Computed values

Formula  Symmetry  Theory  Volume magnetization μ$_{0M}$ [T]  Spin polarization P at the Fermi energy [%]
V10Ga6C  P-31m  r2SCAN  0.023  -10